Simulation summary

We ran vdW-DF on ordered Al0.75Ga0.25P0.5As0.5 [Pm] and found that its ΔEf is -0.62 eV/atom. When Hf2GeSiO8 [C2] is calculated with r2SCAN, the calculated bandgap is 5.19 eV. We ran r2SCAN+rVV10 on Ni2SbTe2 [P63/mmc] and found that its average DOS within approximately ±0.4 eV of the Fermi level is 0.483 states/eV per atom. We ran HSE06@PBE on the (10-10) surface of 2H-AuAlO2 [P63/mmc] (5.1 Å film) and found that its calculated bandgap is 1.25 eV. We ran PBEsol on the (11-20) surface of MgAl2Si2 [P-3m1] (8.1 Å film) and found that its work function φ is 4.28 eV. When Pd2As [P31m] is calculated with r2SCAN, the unit-cell parameter a is 6.683 Å and the unit-cell parameter c is 3.646 Å. We ran revPBE on the (110) surface of BaSrO2 [P4/mmm] (10.7 Å film) and found that its ionization energy is 2.30 eV. When a (11-20) slab of ordered In0.5Ga0.5Sb [P3m1] (4.5 Å thick) is calculated with r2SCAN+D4, the calculated bandgap is 1.55 eV. As measured, bulk In0.5Ga0.5Sb (alloy, F-43m) has a band gap of 0.43 eV. We ran PBEsol on ordered K5AuAs0.5P1.5 [P3m1] and found that its mixing energy relative to K5AuAs2 and K5AuP2 in the P63/mmc structure is 0.017 meV atom⁻¹. We ran r2SCAN on a neutral zirconium-on-silicon antisite defect (site 2 of 2) in ordered Hf0.5Zr0.5SiO4 [I-4m2] (36-atom supercell, elemental reference states) (remark: doubtful: it includes the strain energy of another functional's geometry) and found that its defect formation enthalpy ΔHf is 1.69 eV. We ran r2SCAN on a (100) slab of Pt5PdSi3 [C2] (18.4 Å thick) (remark: doubtful: it includes the strain energy of another functional's geometry) and found that its surface energy is 1.51 J m-2. We ran PBEsol on gold-site mercury (site 4 of 5) in Ag9Au5 [P3m1] (with 20% mercury) and found that its unit-cell parameter a is 2.893 Å, its average distance from the dopant site to its 12 nearest neighbors is 2.979 Å and its volume change per atom is 1.809 %. When epsilon-Au3In is calculated with PBEsol, the average DOS within approximately ±0.2 eV of the Fermi level is 0.312 states/eV per atom. We ran PBEsol on a (110) slab of VRuSi [F-43m] (8.0 Å thick) and found that its average DOS within approximately ±0.2 eV of the Fermi level is 1.240 states/eV per atom. When a (0001) surface slab of Al2O3 (thickness ≈ 9 Å, In substituted for the outermost Al) is calculated with PBEsol, the mean nearest-neighbour distance is 1.837 Å, the thickness between the outermost atoms is 7.457 Å and the substituent–host NN distance in the slab is 1.953 Å. When Se substituting for P (next to 6 Os and 3 Zr) in ZrOsP [P31m] (1 in 9) is calculated with r2SCAN (remark: doubtful: the average over energy may be far from the value at the Fermi level itself, and can even change the other way), the average DOS within approximately ±0.4 eV of the Fermi level is 0.424 states/eV per atom.